DFT results

We ran DFT (PBE) on rock-salt silver monochloride and found that its ε_∞ (isotropic average) is 4.947, its zero-frequency electronic refractive index (directional average) is 2.224 and its linear birefringence (e-ray index minus o-ray index) is 0.000. When AgCl (Fm-3m) is measured, the electronic permittivity is 4.04 (NaCl type) and the refractive index is 2.071 (chlorargyrite, at 589 nm).
We ran DFT (PBEsol) on tetragonal zircon BiVO4 (I41/amd) and found that its ε_∞ (isotropic average) is 5.821, its zero-frequency electronic refractive index (directional average) is 2.413 and its linear birefringence (e-ray index minus o-ray index) is 0.367. As measured, BiVO4 (phase not stated) has a refractive index of 2.45 (single crystal, at 670 nm, mean refractive index).
We ran DFT (PBE) on SrCaSn2O6 (I-42m, #121) and found that its ε_∞ (isotropic average) is 4.452.
When InGaAl4P4As2 (C2, #5) is calculated with r2SCAN meta-GGA, the ε_∞ (isotropic average) is 8.404 and the zero-frequency electronic refractive index (directional average) is 2.899.
We ran DFT (PBEsol) on B1 rubidium hydride and found that its ε_∞ (isotropic average) is 2.957.
When Be2TeSe (P-4m2) is calculated with DFT (PBEsol), the ε_∞ (isotropic average) is 6.962 and the zero-frequency electronic refractive index (directional average) is 2.639.
We ran DFT (PBEsol) on wurtzite GaN (P63mc) and found that its ε_∞ (isotropic average) is 5.906 and its zero-frequency electronic refractive index (directional average) is 2.430. In experiments on it, the electronic permittivity is 5.35 (wurtzite, high-frequency) and the refractive index is 2.33 (wurtzite, visible range).
We ran DFT (PBEsol) on CsRbSBr3I3 (R3m) (remark: doubtful) and found that its ε_∞ (isotropic average) is 6.411 and its zero-frequency electronic refractive index (directional average) is 2.532.
When Al3GaAs4 (P-43m, #215) is calculated with DFT (PBE) (remark: doubtful), the ε_∞ (isotropic average) is 10.72.
When LaGe2NbO8 (I-4m2, #119) is calculated with DFT (PBEsol), the ε_∞ (isotropic average) is 4.915, the zero-frequency electronic refractive index (directional average) is 2.217 and the linear birefringence (e-ray index minus o-ray index) is 0.126.
When BaCaSn2O6 (Fm-3m, #225) is calculated with DFT (PBEsol) (remark: doubtful), the ε_∞ (isotropic average) is 4.523 and the zero-frequency electronic refractive index (directional average) is 2.127.
We ran DFT (PBEsol) on K4Mg4Sb3As (I4mm, #107) (remark: doubtful) and found that its ε_∞ (isotropic average) is 7.582 and its zero-frequency electronic refractive index (directional average) is 2.754.